We ran collision-limit rate theory on CCSD(T)//ωB97X-D3(BJ) on the homogeneous gas reaction in which HfCl4 and Ga(CH3)3 swap ligands to yield Hf(CH3)Cl3 and Ga(CH3)2Cl (remark: not checked against measurements; no saddle was found, and the real rate may be far lower) and found that its log10 of an upper bound on the rate constant in cm³ molecule⁻¹ s⁻¹ (100 °C, high-pressure limit) is -14.1, its log10 of an upper bound on the rate constant in cm³ molecule⁻¹ s⁻¹ (200 °C, high-pressure limit) is -12.8, its log10 of an upper bound on the rate constant in cm³ molecule⁻¹ s⁻¹ (300 °C, high-pressure limit) is -12.0 and its log10 of an upper bound on the rate constant in cm³ molecule⁻¹ s⁻¹ (400 °C, high-pressure limit) is -11.4.
When the homogeneous gas reaction in which RuHCl3 and BH3 swap ligands to yield RuH2Cl2 and BH2Cl is calculated with collision theory for hard spheres 5 Å across (remark: not checked against measurements; no saddle was found, and the real rate may be far lower; one step's saddle wasn't found in DFT; needs a change of spin, so may be far slower), the log10 of an upper bound on the rate constant in cm³ molecule⁻¹ s⁻¹ (100 °C, singlet path, high-pressure limit) is -9.2, the log10 of an upper bound on the rate constant in cm³ molecule⁻¹ s⁻¹ (200 °C, singlet path, high-pressure limit) is -9.2, the log10 of an upper bound on the rate constant in cm³ molecule⁻¹ s⁻¹ (300 °C, singlet path, high-pressure limit) is -9.1 and the log10 of an upper bound on the rate constant in cm³ molecule⁻¹ s⁻¹ (400 °C, singlet path, high-pressure limit) is -9.1.
When the gas-phase reaction In(OH)F2 + H2O → In(OH)2F + HF is calculated with collision-limit rate theory on r2SCAN-D4//ωB97X-D3(BJ) (remark: the same calculation in ωB97M-V missed its lab check on rates; no saddle was found, and the real rate may be far lower), the log10 of an upper bound on the rate constant in cm³ molecule⁻¹ s⁻¹ (100 °C, high-pressure limit) is -13.3, the log10 of an upper bound on the rate constant in cm³ molecule⁻¹ s⁻¹ (200 °C, high-pressure limit) is -12.5, the log10 of an upper bound on the rate constant in cm³ molecule⁻¹ s⁻¹ (300 °C, high-pressure limit) is -12.0 and the log10 of an upper bound on the rate constant in cm³ molecule⁻¹ s⁻¹ (400 °C, high-pressure limit) is -11.6.
When the gas-phase ligand exchange Zr(CH3)2Cl2 + Al(CH3)3 → Zr(CH3)3Cl + Al(CH3)2Cl is calculated with collision-limit rate theory on ωB97M-V//ωB97X-D3(BJ) (remark: not checked against measurements; no saddle was found, and the real rate may be far lower), the log10 of an upper bound on the rate constant in cm³ molecule⁻¹ s⁻¹ (100 °C, high-pressure limit) is -13.8, the log10 of an upper bound on the rate constant in cm³ molecule⁻¹ s⁻¹ (200 °C, high-pressure limit) is -12.7, the log10 of an upper bound on the rate constant in cm³ molecule⁻¹ s⁻¹ (300 °C, high-pressure limit) is -12.0 and the log10 of an upper bound on the rate constant in cm³ molecule⁻¹ s⁻¹ (400 °C, high-pressure limit) is -11.5.
We ran collision-limit rate theory on ωB97M-V//ωB97X-D3(BJ) on the homogeneous gas reaction in which Sn(CH3)Cl and Al(CH3)3 swap ligands to yield Sn(CH3)2 and Al(CH3)2Cl (remark: not checked against measurements; no saddle was found, and the real rate may be far lower) and found that its log10 of an upper bound on the rate constant in cm³ molecule⁻¹ s⁻¹ (100 °C, high-pressure limit) is -9.5, its log10 of an upper bound on the rate constant in cm³ molecule⁻¹ s⁻¹ (200 °C, high-pressure limit) is -9.5, its log10 of an upper bound on the rate constant in cm³ molecule⁻¹ s⁻¹ (300 °C, high-pressure limit) is -9.5 and its log10 of an upper bound on the rate constant in cm³ molecule⁻¹ s⁻¹ (400 °C, high-pressure limit) is -9.5.
We ran collision-limit rate theory on r2SCAN-D4//ωB97X-D3(BJ) on the homogeneous gas reaction in which NiCl2 and Ga(CH3)3 swap ligands to yield Ni(CH3)Cl and Ga(CH3)2Cl (remark: not checked against measurements; no saddle was found, and the real rate may be far lower; the pair may be trapped as a complex) and found that its log10 of an upper bound on the rate constant in cm³ molecule⁻¹ s⁻¹ (100 °C, high-pressure limit) is -10.2, its log10 of an upper bound on the rate constant in cm³ molecule⁻¹ s⁻¹ (200 °C, high-pressure limit) is -9.9, its log10 of an upper bound on the rate constant in cm³ molecule⁻¹ s⁻¹ (300 °C, high-pressure limit) is -9.7 and its log10 of an upper bound on the rate constant in cm³ molecule⁻¹ s⁻¹ (400 °C, high-pressure limit) is -9.6.
We ran collision-limit rate theory on PBE0-D3(BJ)//ωB97X-D3(BJ) on the gas-phase ligand exchange TaH(CH3)3Cl + BH3 → TaH2(CH3)3 + BH2Cl (remark: not checked against measurements; no saddle was found, and the real rate may be far lower; the pair may be trapped as a complex) and found that its log10 of an upper bound on the rate constant in cm³ molecule⁻¹ s⁻¹ (100 °C, high-pressure limit) is -18.5, its log10 of an upper bound on the rate constant in cm³ molecule⁻¹ s⁻¹ (200 °C, high-pressure limit) is -16.2, its log10 of an upper bound on the rate constant in cm³ molecule⁻¹ s⁻¹ (300 °C, high-pressure limit) is -14.8 and its log10 of an upper bound on the rate constant in cm³ molecule⁻¹ s⁻¹ (400 °C, high-pressure limit) is -13.7.
When the gas-phase reaction Ta(N(CH3)2)5 + Al(CH3)3 → Ta(N(CH3)2)4(CH3) + Al(N(CH3)2)(CH3)2 is calculated with collision-limit rate theory on ωB97M-V//ωB97X-D3(BJ) (remark: not checked against measurements; no saddle was found, and the real rate may be far lower), the log10 of an upper bound on the rate constant in cm³ molecule⁻¹ s⁻¹ (100 °C, high-pressure limit) is -9.6, the log10 of an upper bound on the rate constant in cm³ molecule⁻¹ s⁻¹ (200 °C, high-pressure limit) is -9.5, the log10 of an upper bound on the rate constant in cm³ molecule⁻¹ s⁻¹ (300 °C, high-pressure limit) is -9.5 and the log10 of an upper bound on the rate constant in cm³ molecule⁻¹ s⁻¹ (400 °C, high-pressure limit) is -9.5.